Calculated properties

In experiments on unstrained MoCaO4 (powellite, tetragonal, I41/a), the refractive index is 1.974 (at 589 nm). With HSE06+BSE, we obtain for scheelite-type MoCaO₄ (+3% uniaxial strain along [110], other dimensions held) an Eb^exc of the direct-exciton ground state of 1.472 eV, a photon energy of the first optically allowed exciton resonance of 3.924 eV and a n(589 nm) with excitonic effects of 2.062. Calculations on RbAsCl₃F (P1, No. 1) (-4.5% biaxial strain in the (001) plane, other dimensions held) with HSE06+BSE yield an Eb^exc of the direct-exciton ground state of 1.502 eV, a photon energy of the first optically allowed exciton resonance of 3.227 eV and a n(589 nm) with excitonic effects of 1.975. With HSE06+BSE, we obtain for Tl₂FrCl₃ (I4/mmm, No. 139) an Eb^exc of the direct-exciton ground state of 0.719 eV, a photon energy of the first optically allowed exciton resonance of 3.443 eV and a n(589 nm) with excitonic effects of 2.100. Experiment gives Li2CO3 (C2/c) a refractive index of 1.43 (monoclinic, at 589 nm, lower of two listed values). Calculations on zabuyelite (Li₂CO₃) (C2/c, No. 15) with HSE06+BSE yield an Eb^exc of the direct-exciton ground state of 3.620 eV, a photon energy of the first optically allowed exciton resonance of 6.310 eV and a n(589 nm) with excitonic effects of 1.643. Experiment gives MgF2 (P42/mnm) a refractive index of 1.38 (at 500 nm). Calculations on fluorite-type MgF₂ with G0W0+BSE yield an Eb^exc of the direct-exciton ground state of 1.387 eV, a photon energy of the first optically allowed exciton resonance of 10.14 eV and a n(589 nm) with excitonic effects of 1.425. Calculations on 2H-SnS₂ (P-3m1, No. 164) (+0.8% uniaxial strain along [11-20]) with HSE06+BSE yield an Eb^exc of the direct-exciton ground state of 0.316 eV. With HSE06+BSE, we obtain for PH2F3 (Cmcm) (at 0.5 GPa) an Eb^exc of the direct-exciton ground state of 3.164 eV, a photon energy of the first optically allowed exciton resonance of 5.387 eV and a n(589 nm) with excitonic effects of 1.501. Calculations on TiBi₂CaO₆ (R3, No. 146) (at 6 GPa) with HSE06+BSE yield an Eb^exc of the direct-exciton ground state of 0.400 eV, a photon energy of the first optically allowed exciton resonance of 3.672 eV and a n(589 nm) with excitonic effects of 2.737. With HSE06+BSE, we obtain for CsPbCO3F (P-6m2) (+1.5% biaxial strain in the (0001) plane) an Eb^exc of the direct-exciton ground state of 0.668 eV and a n(589 nm) with excitonic effects of 1.999. With G0W0+BSE, we obtain for TiZr₂HfO₈ (Cmm2, No. 35) an Eb^exc of the direct-exciton ground state of 0.702 eV and a n(589 nm) with excitonic effects of 2.196. In the lab, CO2 (solid, Pa-3) shows a refractive index of 1.41 (at 589 nm). With HSE06+BSE, we obtain for alpha-cristobalite-like CO₂ an Eb^exc of the direct-exciton ground state of 0.901 eV, a photon energy of the first optically allowed exciton resonance of 8.252 eV and a n(589 nm) with excitonic effects of 1.807. With HSE06+BSE, we obtain for TaLaBa₂O₆ (C2/m, No. 12) (remark: doubtful) an Eb^exc of the direct-exciton ground state of 0.603 eV and a n(589 nm) with excitonic effects of 2.185.